Na2PO8Cl [P3], +3% uniaxial strain along [0001]; PBEsol; volume 25.5 Å³/atom
RuCuAl4 [P21/m]; PBEsol; density of states within about 0.4 eV of the Fermi level 0.408 states/eV per atom
Cd1 Rb1 Sb1 [P4/nmm], on the lattice of KCdSb; PET-OMAD-S (machine-learned potential); bulk modulus 31 GPa
R8 germanium, -2.25% biaxial strain in the (11-20) plane, other dimensions held; PBE; density of states within about 0.2 eV of the Fermi level 0.123 states/eV per atom
cesium calcium hydride (CsCaH3) [Pm-3m], +1% biaxial strain in the (111) plane; GW (G₀W₀@PBE); theoretical band gap 5.35 eV
Cr4 Cs1 O8 [I4/m]; PBE+U; volume 11.9 Å³/atom
rock salt calcium selenide [Fm-3m], -1.2% uniaxial strain along [111]; PBEsol; static dielectric constant 11.9 [experimental value: unstrained CaSe (Fm-3m): static permittivity = 7.8]
Co1 In1 Se1 Te1 [P3m1]; PBE; theoretical band gap 0.00 eV
theta-Al2O3 [C2/m], -3% biaxial strain in the (001) plane, other dimensions held; PBE+D3; electron effective mass 0.41 m_e
InGaAs2 [P3m1]; LDA; volume 24.8 Å³/atom
ordered W0.5Mo0.5 [Cmmm], +1% biaxial strain in the (001) plane; PBE; lattice constant a 3.204 Å; lattice constant b 4.537 Å; lattice constant c 13.33 Å; density 14.38 g/cm³; mean distance to the nearest neighbour 2.735 Å; shortest distance from Mo to its first shell of neighbours 2.728 Å
Ru1 Sc1 Zn2 [Fm-3m]; PBEsol; volume 14.8 Å³/atom
ScYAl2O6 [P4/mmm]; PBE; formation energy -3.03 eV/atom
Ge2 N4 Si1 [Cc], +3% biaxial strain in the (100) plane, other dimensions held; LDA; theoretical band gap 1.89 eV
Ir1 Ni1 Si2 [Pmm2], +2% biaxial strain in the (001) plane; r²SCAN; theoretical band gap 0.00 eV
RbScNb2O6 [I-42m]; MACE-MPA-0 (machine-learned potential) (remark: without LO-TO splitting); highest zone-center phonon 634 cm-1